Co1 Fe2 Ir6 Zr3 [C2/m, no. 12] by DFT-PBEsol → formation enthalpy -0.5 eV per atom
Au1 S2 Sc1 [R3m, no. 160] by DFT-PBEsol → formation enthalpy -1.1 eV per atom
Cu2 Li1 S4 Sb1 [I-42m, no. 121] by DFT-PBEsol → formation enthalpy -0.5 eV per atom
Ca1 Ge1 Se1 Te1 [P2/m, no. 10] by rev-vdW-DF2 → formation enthalpy -1.0 eV per atom
Al1 S6 Sc1 Y2 [R3, no. 146] by MACE-MPA-0+D3(BJ) (machine-learned potential) → formation enthalpy -1.9 eV per atom
C1 Hf1 Mo1 N1 [P-6, no. 174] by DFT (r2SCAN) → formation enthalpy -0.6 eV per atom
As2 Ba1 Ca1 Mg2 P2 Sr2 [Cm, no. 8] by PET-OMat-S (machine-learned potential) → formation enthalpy -1.0 eV per atom
Br2 Cl1 In2 Na1 [I4/mmm, no. 139] by DFT-PBEsol → formation enthalpy -1.0 eV per atom